Computed values

[r2SCAN] tetragonal LaPd2Sb2 in P4/nmm: bulk resistivity times mean free path along the axis where the product is largest = 36.9 ×10⁻¹⁶ Ω m²
[r2SCAN] rhombohedral LaYCo6 in R3m: bulk resistivity times mean free path along the axis where the product is largest = 28.6 ×10⁻¹⁶ Ω m², transport spin polarisation = 44 %